DFT results

r2SCAN+rVV10//rev-vdW-DF2 gives the reaction Rh(acac)(cod)* + O* → Rh(acac)* + cyclo[CH(O)CH2CH2CHCHCH2CH2CH]* on Rh(111) (acac: acetylacetonate, cod: 1,5-cyclooctadiene) (remark: this method puts whole depositions too far uphill; the slab's lower magnetic state isn't used) a reaction energy with each species adsorbed separately of 1.48 eV. HSE06-D3(BJ)//r2SCAN+rVV10 predicts that the reaction [C2H3O2]* + Hf(NO3)4 → NO3* + [C2H3O2]Hf(NO3)3 at a full inhibitor layer of acetic acid (bound by AcOH + NH2* → C2H3O2* + NH3; 4.3 per nm²), less one molecule per cell, on a-Si3N4 with 4.3 NH2/nm² and 4.3 NH/nm² (1.16 nm² of surface per supercell) (remark: not checked against measurements; its edge-sharing tetrahedra may be unusually reactive; one patch of a glass that a learned potential made; the slab has a lower form) has an energy of the adsorbed products relative to the separated reactants of -0.63 eV and an energy of the separated products relative to the separated reactants of 0.08 eV. r2SCAN+rVV10 gives the reaction [C6H5N]H* + Ru(EtCp)2 → [C6H5N]Ru(EtCp)* + EtCpH (Ru(EtCp)2 = bis(ethylcyclopentadienyl)ruthenium) at a full inhibitor layer of aniline (bound by aniline + OH* → C6H6N* + H2O; 2.7 per nm²), less one molecule per cell, on amorphous TiO2 surface with an OH density of 4.1 nm⁻² (1.46 nm² of surface per supercell) (remark: not checked against measurements; one patch of a glass that a learned potential made) an energy of the adsorbed products relative to the separated reactants of 0.38 eV. rev-vdW-DF2//r2SCAN+rVV10 predicts that the etch step ClF3(g) → ClF (on 1 Pt) + 2 F (each on 1 Pt) (ClF3 breaking its Cl-F bond) on clean Pt(111) surface (periodic surface cell, 1.07 nm² in area) (remark: not checked against measurements; its electronic state is in doubt) has an energy of the product relative to the separated reactants of -2.91 eV. r2SCAN+rVV10//rev-vdW-DF2 predicts that the surface reaction Ru(OH)(ads) + H(ads) → Ru(ads) + H2O(ads) on Ru(0001) (remark: this method puts whole depositions too far uphill) has a reaction energy with each species adsorbed separately of 0.90 eV. optB88-vdW//rev-vdW-DF2 predicts that the Br-transfer step from adsorbed SiH3Br to the Mo(110) surface, SiH3Br* → SiH3* + Br* (remark: not checked against measurements) has a reaction energy with each species adsorbed separately of -1.22 eV. optB88-vdW//rev-vdW-DF2 predicts that decomposition of adsorbed CCHCC to adsorbed CCHC and adsorbed atomic carbon on the Ir(211) surface (remark: not checked against measurements) has a reaction energy with each species adsorbed separately of -0.38 eV. optB88-vdW//rev-vdW-DF2 predicts that the loss of one H atom from adsorbed CH3CHCH2 to the N/Ti-terminated TiN(100) surface, leaving CH3CCH2* and H* (remark: not checked against measurements) has a reaction energy with each species adsorbed separately of 0.96 eV. r2SCAN+rVV10//rev-vdW-DF2 gives Si2Cl6* → SiCl2SiCl3* + Cl* on the Si-terminated TaSi2(10-12) surface (remark: not checked against measurements) a reaction energy with each species adsorbed separately of -1.24 eV. ωB97M-V//r2SCAN+rVV10 predicts that the reaction O-SiMe2(NMe2)* + OH → O-SiMe(NMe2)(OH)* + Me (ligand's substitution by a radical; following O-H* + SiMe2(NMe2)2 → O-SiMe2(NMe2)* + HNMe2; the grafted Si is bonded to one O of the surface) on hydroxylated α-cristobalite SiO2(101) with 4.9 single silanols per nm² (slab model with a 1.63 nm² lateral cell) (remark: not checked against measurements) has an overall reaction energy, from separated reactants to separated products of -1.90 eV. r2SCAN+rVV10 gives the reaction MoO2Cl2 → MoO2Cl* + Cl* at a full inhibitor layer of aniline (bound by aniline → C6H6N* + H*; 4.5 per nm²) on bare TiSi2 (C54) (001) (1.57 nm² of surface per supercell) (remark: not checked against measurements; other bonds change too; the slab has a lower form) an energy of the adsorbed products relative to the separated reactants of -1.03 eV. RPBE//rev-vdW-DF2 gives the elementary step *WCl5 + *AlH3 → *AlH3Cl + *WCl4 on the W(110) surface (remark: this method puts whole depositions too far uphill) a reaction energy with each species adsorbed separately of -1.00 eV. optB88-vdW//rev-vdW-DF2 predicts that chlorine loss from Al(N(CH3)2)3Cl* to give Al(N(CH3)2)3* and Cl* on aluminum-terminated θ-CuAl2(001) (remark: this method puts whole depositions too far uphill) has a reaction energy with each species adsorbed separately of 0.32 eV. RPBE//rev-vdW-DF2 gives the surface reaction NH3(ads) + I(ads) → NH2(ads) + HI(ads) on Ni-terminated δ-Ni2Si(100) in the b < a < c setting (remark: not checked against measurements) a reaction energy with each species adsorbed separately of 1.68 eV. RPBE//rev-vdW-DF2 predicts that SiH3F* dissociation to SiH2F* and H* on Mo/Si-terminated t-MoSi2(110) (remark: not checked against measurements) has a reaction energy with each species adsorbed separately of -0.04 eV. r2SCAN+rVV10 gives the reaction Al (adatom) + Ge (top layer) → Al (top layer) + Ge (adatom) (an adatom's exchange into the top layer) on clean Si(001)-(2×1) with a top layer of Ge (slab model with a 2.36 nm² lateral cell) (remark: not checked against measurements) a reaction energy of 0.16 eV. r2SCAN+rVV10//rev-vdW-DF2 gives the loss of one H atom from adsorbed CH3 to the Al/Ni-terminated NiAl(110) surface, leaving CH2* and H* (remark: not checked against measurements) a reaction energy with each species adsorbed separately of 0.36 eV. RPBE//rev-vdW-DF2 predicts that splitting of Al(CH2CHCH2)I2* into AlI2* + CH2CHCH2* on the mixed aluminum/rhodium-terminated RhAl(110) surface (remark: this method puts whole depositions too far uphill; a pose with a barely broken bond is lower) has a reaction energy with each species adsorbed separately of -0.02 eV. rev-vdW-DF2 predicts that the reaction CH3CH(CH2)NCHCNC(CH2)CH2* + O* → CH3CH(CH)NCHCNC(CH2)CH2* + OH* on the Ni(111) surface (remark: not checked against measurements) has a reaction energy with each species adsorbed separately of 0.05 eV. optB88-vdW//rev-vdW-DF2 gives the H-transfer step from adsorbed CCHCHCHC to the Cu(111) surface, CCHCHCHC* → CCHCHCC* + H* (remark: not checked against measurements) a reaction energy with each species adsorbed separately of 0.66 eV. RPBE//r2SCAN+rVV10 gives the etch step (*Si)SiCl3 → *SiCl + SiCl2(g) (SiCl2 leaving; once the site has reacted with 2 Cl2; Ge in place of one of the site's Si neighbours) on mono-Cl-terminated Si(100)-(2×1) (one Cl bonded to each dimer atom) (periodic surface cell, 1.18 nm² in area) (remark: r2SCAN+rVV10 missed its lab check on desorption; includes the strain of a crowded layer) a ΔE to the separated products of -0.70 eV and an energy to desorb the gaseous product of -0.72 eV. PBE0-D3(BJ) on r2SCAN+rVV10 geometries predicts that the reaction Si-N + H2 → Si-H + H-N of one molecule with one Si-N bond in hydrogenated amorphous silicon nitride (SiN:H) with 20% H (modelled as Si44N62H26) (mean over 3 typical bonds) (remark: the same calculation in r2SCAN+rVV10 missed its lab check on reaction energies; the glass is a bond-switching model; at some sites the attacked bond doesn't fully break) has an energy of reaction from the separated gas molecule and glass, negative when energetically favored of 1.46 eV. r2SCAN+rVV10//rev-vdW-DF2 gives AlBrCl3* → AlBrCl2* + Cl* on the Al-terminated Al3Ta(110) surface (remark: this method puts whole depositions too far uphill) a reaction energy with each species adsorbed separately of -0.20 eV.